Computed values

SrPdAgSb2 in P4/nmm; r²SCAN; width of the hyperbolic region 0.00 eV; average imaginary part of the interband relative permittivity (800–2500 nm) 29
SnZrRh2 in I4/mmm; r²SCAN; tin electric field gradient (V_zz) 4.18 ×10²¹ V/m²; EFG asymmetry (Sn) 0.00
Ba4AsSe3 in I4/mmm; r2SCAN+rVV10; magnetic moment 0.0 μ_B/atom
IrVTa2 in Fm-3m; r²SCAN; volume 16 Å³ per atom
Ru5ZrSc4 in P4/mmm; r²SCAN; average Bader volume of Sc 10.1 Å^3; average Bader volume of Zr 12.7 Å^3; average Bader volume of Ru 22.4 Å^3
CeMo3(BO3)4 in R32; r2SCAN+U; magnetic moment 0.0 μ_B/atom
Na3TbEr2O6 in C2/m; r²SCAN (remark: 4f levels left out); energy above hull (E_hull) 10 meV/atom; density ρ 6.71 g/cm3
NpNa2TeO7 in Ama2; r²SCAN; magnetic moment 0.0 μ_B/atom
AgYO3 in Pbcm; r²SCAN; ΔE_f -2.0 eV atom⁻¹
Ni4ZnO5 in Immm; r2SCAN+U; electron density-of-states effective mass 0.30 m_e; effective density of states for electrons at room temperature 4.1e+18 cm^-3; splitting between the lowest CB and the next like-spin CB 0.32 eV; hole effective mass m_h* 1.6 m_e; m*_DOS,h 3.7 m_e; effective valence band density of states (300 K) 1.8e+20 cm^-3
Hg3Tm in P6_3/mmc; r²SCAN; reflectivity for light of wavelength 450 nm 63 %; reflectivity for light of wavelength 550 nm 68 %; reflectivity for light of wavelength 633 nm 76 %; reflectivity for light of wavelength 650 nm 76 %
ZnCaSi3O8 in P-1; r²SCAN; electron mass 9° off the c-axis 0.47 m_e; conduction-band effective mass 14° off the bc-plane normal 0.51 m_e; electron effective mass along a direction 26° from [11−1] 0.52 m_e